Calculated properties

NdTh4As5 (#87)
functional: r2SCAN+rVV10
density ρ: 8.91 g/cm³
formation energy ΔEcp relative to the most competing phases: -1 meV per atom
DOS at the Fermi level: 0.54 per eV per atom

SrCoN (P4/mmm), temperature: 300
functional: HSE06 hybrid DFT
remark: without scattering by spins
highest principal lattice thermal conductivity at room temperature from the Peierls–Boltzmann equation with the HSE06 hybrid functional: 71.84 W m⁻¹ K⁻¹
orientation-averaged phonon thermal conductivity at room temperature excluding phonon-isotope scattering (BTE with the HSE06 hybrid functional): 31.81 W m⁻¹ K⁻¹
lattice contribution to the a-axis thermal conductivity at room temperature (HSE06 + BTE): 11.35 W m⁻¹ K⁻¹
b-axis lattice thermal conductivity at room temperature (HSE06, phonon BTE): 11.35 W m⁻¹ K⁻¹
HSE06 κph(300 K) along the crystallographic c axis from the Peierls–Boltzmann equation: 71.84 W m⁻¹ K⁻¹

Hf5Si3B (P63/mcm), (0001) surface
functional: GGA-PBEsol
electron work function: 3.55 eV

(114) α-Ta5Si3 surface (#140)
functional: r2SCAN meta-GGA
specific surface energy: 2.69 J m⁻²

Rb2TiF5 (#123)
functional: r2SCAN+rVV10
calculated band gap Eg: 0.95 eV

TiSnO4 (Pc), (110) surface
functional: r2SCAN meta-GGA
specific surface energy: 1.46 J m⁻²

MgZr3Ni8 (#160)
functional: r2SCAN meta-GGA
density ρ: 7.89 g/cm³
formation energy ΔEcp relative to the most competing phases: 17 meV per atom
cohesive energy (E_coh): 5.06 eV atom⁻¹
DOS at the Fermi level: 0.67 per eV per atom

Ba2BiAlO6 (#225)
functional: r2SCAN meta-GGA
density ρ: 7.50 g/cm³
formation energy ΔEcp relative to the most competing phases: 27 meV per atom
cohesive energy (E_coh): 5.15 eV atom⁻¹

La6RhO12 (R-3)
functional: HSE06 hybrid DFT
calculated band gap Eg: 1.48 eV

BiCoSe (#198)
functional: r2SCAN+rVV10
net magnetic moment μ: 0.00 μB per atom

ZrPd5Si (#123)
functional: r2SCAN, from the Fermi surface
average plasma frequency ωp: 2.93 eV

TiSiTe (#129)
functional: GGA-PBEsol
electron-phonon resistivity ρe-ph at room temperature in the lowest-resistivity direction (SOC included): 22.81 μΩ·cm
resistivity anisotropy ρ_max/ρ_min with SOC: 6.68
ρph(77 K) from Ziman's formula (SOC included): 3.51 μΩ·cm
phonon-limited temperature coefficient of resistivity α (300 K, SOC included): 0.401 % per K
τ_Drude (300 K, SOC): 46.4 fs
ħω_p (PBEsol+SOC): 1.82 eV